Crystal & Case & Theory & Tr(κL)/3 at 620 K from DFT (r2SCAN) and the Boltzmann transport equation [W m⁻¹ K⁻¹] & Lattice thermal conductivity along the least conductive direction at 620 K (BTE, r2SCAN) [W m⁻¹ K⁻¹] & r2SCAN Boltzmann-transport lattice thermal conductivity anisotropy (highest/lowest direction) at 620 K & ⟨Γ/ω⟩ (phonon BTE, r2SCAN, 620 K) [%] & off-diagonal fraction κOD/κL at 620 K (BTE, r2SCAN) [%] & Average lattice thermal conductivity at 620 K for a grain size of 20 nm (BTE, r2SCAN) [W m⁻¹ K⁻¹] \\
\hline
c-boron nitride & temperature: 620, grain: 20 & Boltzmann equation in r2SCAN & 417.34 & 417.34 & 1.00 & 0.20 & 0.00 & 97.17 \\